Computed values

Compound  Symmetry  Functional  Remark  Result
Sr2MgBi2  Cmc21  PET-MAD-S 1.6 (machine-learned potential)  -  Hill shear modulus 17.90 GPa; aggregate Young's modulus Y (VRH) 43.87 GPa; ν$_{H}$ 0.226; longitudinal wave speed c$_{L}$ in a polycrystal 2.984 km/s; polycrystalline transverse sound velocity 1.776 km/s; θ$_{D}$^el 177.1 K
BaSr$_{4}$N$_{2}$Te$_{2}$  C2/m  PBEsol  -  Hill shear modulus 16.01 GPa; aggregate Young's modulus Y (VRH) 41.04 GPa; ν$_{H}$ 0.281; longitudinal wave speed c$_{L}$ in a polycrystal 3.350 km/s; polycrystalline transverse sound velocity 1.847 km/s
Ba$_{2}$Pd  I4/mmm  HSE06  -  Hill shear modulus 5.54 GPa; aggregate Young's modulus Y (VRH) 15.03 GPa; elastic tensor component C$_{11}$ 43.65 GPa; elastic tensor component C$_{12}$ 6.94 GPa; elastic tensor component C$_{13}$ 7.12 GPa; elastic tensor component C$_{33}$ 30.81 GPa
NaSrSb  F$\bar{4}$3m  PBEsol  -  Hill shear modulus 14.39 GPa; aggregate Young's modulus Y (VRH) 36.46 GPa; elastic tensor component C$_{11}$ 47.12 GPa; elastic tensor component C$_{12}$ 15.60 GPa; elastic tensor component C$_{44}$ 13.53 GPa
ordered Sn$_{0.5}$Si$_{0.5}$O$_{2}$  C222$_{1}$  PBEsol  -  Hill shear modulus 15.80 GPa; aggregate Young's modulus Y (VRH) 30.56 GPa; longitudinal wave speed c$_{L}$ in a polycrystal 2.920 km/s; polycrystalline transverse sound velocity 2.097 km/s; θ$_{D}$^el 266.7 K
Fe$_{3}$Se  Cmcm  SevenNet-0 (machine-learned potential)  doubtful: it relaxed to a cell whose proportions differ from the given one's by over 8%  Hill shear modulus 27.84 GPa; aggregate Young's modulus Y (VRH) 76.79 GPa; ν$_{H}$ 0.379; longitudinal wave speed c$_{L}$ in a polycrystal 4.426 km/s; polycrystalline transverse sound velocity 1.952 km/s; θ$_{D}$^el 272.2 K
AgIrZn$_{2}$  I$\bar{4}$m2  PET-OMat-S (machine-learned potential)  -  Hill shear modulus 22.48 GPa; aggregate Young's modulus Y (VRH) 63.96 GPa; elastic tensor component C$_{11}$ 156.1 GPa; elastic tensor component C$_{12}$ 144.0 GPa; elastic tensor component C$_{13}$ 119.1 GPa; elastic tensor component C$_{33}$ 161.9 GPa
Ti2PdB2  Cmmm  SevenNet-0 (machine-learned potential)  doubtful: it relaxed to a cell whose proportions differ from the given one's by over 8%  Hill shear modulus 71.95 GPa; aggregate Young's modulus Y (VRH) 188.5 GPa; ν$_{H}$ 0.310; longitudinal wave speed c$_{L}$ in a polycrystal 6.304 km/s; polycrystalline transverse sound velocity 3.307 km/s; θ$_{D}$^el 490.8 K
HgAsP  P3m1  PET-OMAD-S (machine-learned potential)  -  Hill shear modulus 13.30 GPa; aggregate Young's modulus Y (VRH) 32.56 GPa; elastic tensor component C$_{11}$ 83.67 GPa; elastic tensor component C$_{12}$ 16.99 GPa; elastic tensor component C$_{13}$ 15.02 GPa; elastic tensor component C$_{33}$ 9.99 GPa
Ta$_{2}$WMoC$_{4}$  Pmm2  MACE-MPA-0 (machine-learned potential)  -  Hill shear modulus 147.3 GPa; aggregate Young's modulus Y (VRH) 389.9 GPa; ν$_{H}$ 0.324; longitudinal wave speed c$_{L}$ in a polycrystal 6.538 km/s; polycrystalline transverse sound velocity 3.338 km/s; θ$_{D}$^el 503.2 K
InB3N4  Cm  PBEsol  -  Hill shear modulus 121.0 GPa; aggregate Young's modulus Y (VRH) 306.9 GPa; ν$_{H}$ 0.269; longitudinal wave speed c$_{L}$ in a polycrystal 8.822 km/s; polycrystalline transverse sound velocity 4.963 km/s
HfMoSi  P$\bar{6}$2m  PET-OMAD-S (machine-learned potential)  -  Hill shear modulus 91.41 GPa; aggregate Young's modulus Y (VRH) 234.3 GPa; elastic tensor component C$_{11}$ 302.9 GPa; elastic tensor component C$_{12}$ 118.2 GPa; elastic tensor component C$_{13}$ 132.8 GPa; elastic tensor component C$_{33}$ 242.3 GPa
LaYTl$_{2}$Te$_{3}$S  Pm  PET-MAD-S 1.6 (machine-learned potential)  -  Hill shear modulus 16.32 GPa; aggregate Young's modulus Y (VRH) 40.66 GPa; ω$_{max}$(Γ) of the simulation cell 213.0 cm^-1; ΔH$_{mix}$ relative to LaYTl$_{2}$S$_{4}$ (P2/m) and LaYTl$_{2}$Te$_{4}$ (P2/m) 14.34 meV per atom; ν$_{H}$ 0.245; longitudinal wave speed c$_{L}$ in a polycrystal 2.789 km/s
TiTaNbC$_{3}$  P$\bar{3}$m1  PET-OMat-S (machine-learned potential)  -  Hill shear modulus 177.3 GPa; aggregate Young's modulus Y (VRH) 438.9 GPa; elastic tensor component C$_{11}$ 512.0 GPa; elastic tensor component C$_{12}$ 156.3 GPa; elastic tensor component C$_{13}$ 174.4 GPa; elastic tensor component C$_{33}$ 474.8 GPa
MgCdSeS  P1  PET-MAD-S 1.6 (machine-learned potential)  -  Hill shear modulus 15.82 GPa; aggregate Young's modulus Y (VRH) 42.90 GPa; ω$_{max}$(Γ) of the simulation cell 352.8 cm^-1; ΔH$_{mix}$ relative to MgCdS$_{2}$ (P1) and MgCdSe$_{2}$ (P1) -3.851 meV per atom; ν$_{H}$ 0.356; longitudinal wave speed c$_{L}$ in a polycrystal 4.148 km/s
Mg4SSe2Te  Pmm2  WC  -  Hill shear modulus 13.56 GPa; aggregate Young's modulus Y (VRH) 37.00 GPa; ν$_{H}$ 0.365; longitudinal wave speed c$_{L}$ in a polycrystal 4.505 km/s; polycrystalline transverse sound velocity 2.078 km/s
Sn3SSe5  P3m1  rVV10  -  Hill shear modulus 17.22 GPa; aggregate Young's modulus Y (VRH) 44.38 GPa; elastic tensor component C$_{11}$ 94.78 GPa; elastic tensor component C$_{12}$ 29.04 GPa; elastic tensor component C$_{13}$ 20.24 GPa
Ba3ZrAl2O9  P-3m1  MACE-MPA-0 (machine-learned potential)  -  Hill shear modulus 64.53 GPa; aggregate Young's modulus Y (VRH) 166.5 GPa; elastic tensor component C$_{11}$ 223.3 GPa; elastic tensor component C$_{12}$ 90.12 GPa; elastic tensor component C$_{13}$ 83.59 GPa; elastic tensor component C$_{33}$ 227.8 GPa
In$_{2}$GaAl$_{2}$N$_{5}$  Cm  PET-MAD-S 1.6 (machine-learned potential)  -  Hill shear modulus 93.39 GPa; aggregate Young's modulus Y (VRH) 238.1 GPa; ω$_{max}$(Γ) of the simulation cell 745.7 cm^-1; ΔH$_{mix}$ relative to Ga$_{3}$Al$_{2}$N$_{5}$ (Imm2) and In$_{3}$Al$_{2}$N$_{5}$ (Imm2) 10.08 meV per atom; ν$_{H}$ 0.275; empirical-model Hv 14.10 GPa
Mo$_{6}$AlGe  Pm$\bar{3}$  PET-OMat-S (machine-learned potential)  -  Hill shear modulus 116.9 GPa; aggregate Young's modulus Y (VRH) 298.4 GPa; ω$_{max}$(Γ) of the simulation cell 343.3 cm^-1; ΔH$_{mix}$ relative to Mo$_{3}$Ge (Pm$\bar{3}$n) and Mo$_{3}$Al (Pm$\bar{3}$n) -14.89 meV per atom; ν$_{H}$ 0.276; longitudinal wave speed c$_{L}$ in a polycrystal 6.410 km/s
Rb$_{2}$MnGeS$_{4}$  I$\bar{4}$2m  PBEsol  -  Hill shear modulus 14.21 GPa; aggregate Young's modulus Y (VRH) 36.25 GPa; ω$_{max}$(Γ) of the simulation cell 380.2 cm^-1; largest on-site spin moment 4.180 μB; ν$_{H}$ 0.276; longitudinal wave speed c$_{L}$ in a polycrystal 3.579 km/s
ZrPt$_{2}$S$_{3}$Se$_{3}$  P3m1  rVV10  -  Hill shear modulus 30.69 GPa; aggregate Young's modulus Y (VRH) 75.56 GPa; elastic tensor component C$_{11}$ 149.9 GPa; elastic tensor component C$_{12}$ 40.67 GPa; elastic tensor component C$_{13}$ 23.11 GPa; elastic tensor component C$_{33}$ 39.69 GPa
ZrSn$_{2}$S$_{5}$Se  Cm  rVV10  -  Hill shear modulus 18.08 GPa; aggregate Young's modulus Y (VRH) 46.12 GPa; ν$_{H}$ 0.276
Na3Eu2BiS6  C2/m  PET-OMat-S (machine-learned potential)  -  Hill shear modulus 23.81 GPa; aggregate Young's modulus Y (VRH) 59.80 GPa; ω$_{max}$(Γ) of the simulation cell 240.5 cm^-1; ΔH$_{mix}$ relative to NaEuS$_{2}$ (R$\bar{3}$m) and NaBiS$_{2}$ (R$\bar{3}$m) -3.990 meV per atom; ν$_{H}$ 0.256; longitudinal wave speed c$_{L}$ in a polycrystal 4.053 km/s